First-principles data

solid Pt(C8H8F6NO2)2 (C8H8F6NO2 has SMILES COCCN=C(C=C([O-])C(F)(F)F)C(F)(F)F), ordered model of a disordered molecular solid, space group P-1, 2 formula units in the primitive cell, assumed isostructural with the palladium analog; rev-vdW-DF2 (remark: this method missed its lab check on differences between like compounds; probably too high, as the crystal has no thermal expansion or disorder); Δ_subS at 298 K and 1 bar: 280 J/(mol K)
vaporization of solid VF5 to VF5(g), chain structure, space group Pnma, 8 formula units per primitive cell; rev-vdW-DF2 (remark: this method missed its lab check on differences between like compounds; probably too high, as the crystal has no thermal expansion or disorder); Δ_subS at 298 K and 1 bar: 176 J/(mol K)
solid Mn(C6H5O)(CO)3 (C6H5O has SMILES [O-]C=C1C=CC=C1), 4 formula units per primitive cell of the P21/c molecular crystal; rev-vdW-DF2 (remark: this method missed its lab check on differences between like compounds; probably too high, as the crystal has no thermal expansion or disorder); Δ_subS at 298 K and 1 bar: 218 J/(mol K)
the sublimation Dy(C5H5)2Cl(s) → Dy(C5H5)2Cl(g), chain structure, space group P212121, 4 formula units per primitive cell; rev-vdW-DF2 (remark: this method missed its lab check on differences between like compounds; probably too high, as the crystal has no thermal expansion or disorder; a very soft mode may overstate the entropy and pressure); Δ_subS at 298 K and 1 bar: 226 J/(mol K)